- Ca₄CrRe₂O₁₂ (R3̄m): PBE+U net magnetization 0.1 μB/atom
- CaCl2-type VO2 (Pnnm): LAK net magnetization 0.3 μB/atom
- TiFePt₃Ni₃ (P4̄m2): GGA-PBE net magnetization 0.7 μB/atom
- TiWCo₄ (R3̄m): WC net magnetization 0.3 μB/atom
- Ta₇Co₃B₈ (P6/mmm): GGA-PBE net magnetization 0.0 μB/atom
- MgFeF₄ (Cmmm), ε = -2.25% along [001], all other strain components zero: B3LYP net magnetization 0.7 μB/atom
- GdPt2Ge (Pnma): PBE+U net magnetization 1.8 μB/atom
- A15 vanadium-gallium (Pm3̄n): WC (remark: doubtful) net magnetization 0.2 μB/atom
- TiNbO4 (P21/c): revTPSS net magnetization 0.1 μB/atom
- CdMn₃Se₄ (P3m1), +2.4% equibiaxial strain in (0001): r²SCAN net magnetization 1.9 μB/atom
- Rb₂MnSe₂ (Ibam), +2.4% equibiaxial strain in (100): AM05 net magnetization 1.0 μB/atom
- GaVTe₄ (P2/m), -1.5% axial strain in the [001] direction: PBE+D3(BJ) net magnetization 0.0 μB/atom
- face-centered cubic cobalt: RPBE net magnetization 1.6 μB/atom [measured: saturation moment per atom = 1.7 μB (fcc, approximate value)]
- Fe₂Ni₂N (P4/mmm), -2.4% equibiaxial strain in (001): GGA-PBE net magnetization 1.3 μB/atom
- CsGaRe2O6 (P4/mmm), +1.12% shear strain between [100] and [001]: RPBE net magnetization 0.0 μB/atom
- rutile nickel(II) fluoride (P4₂/mnm), +1.2% equibiaxial strain in (001): PBE+U net magnetization 0.0 μB/atom
- ScLaBiFeO6 (R3), +0.75% uniaxial strain along [0001]: r²SCAN (remark: not the ground state) net magnetization 0.5 μB/atom
- Pb₂BiVO₆ (P4/mmm): PBEsol+U (remark: not the ground state) net magnetization 0.1 μB/atom
- Cr₂OTeBr₂ (Pmm2): rev-vdW-DF2 net magnetization 1.1 μB/atom
- Mo2S3Te (Ima2), on the lattice of Sn2S3Te: GGA-PBE net magnetization 0.1 μB/atom
- Ti₃Cr₉Si₄ (Pm): GGA-PBE net magnetization 0.0 μB/atom
- Mn₂HF (P4̄m2): GGA-PBE net magnetization 1.9 μB/atom
- CoFePdNi₅ (P4/mmm): GGA-PBE net magnetization 1.1 μB/atom
- VSSe (P3m1), on the lattice of NbSSe: LDA net magnetization 0.2 μB/atom